Simulation summary

* tetragonal Nb6AlGa in P-4m2, tetragonal, (2+2) SL: PET-MAD-S 1.6 (machine-learned potential) cell volume per atom 17.4 Å^3/atom
* orthorhombic HfZr3C2N2 in Cmmm, orthorhombic, (1+1) SL: MACE-MPA-0 (machine-learned potential) bulk modulus K 269 GPa
* Sn3Ge in P-4m2: DFT (PBEsol) cell volume per atom 31.7 Å^3/atom
* monoclinic Ga2ScAlAs4 in Pm, monoclinic, (1+1) SL: mBJ CBM effective mass 0.11 m0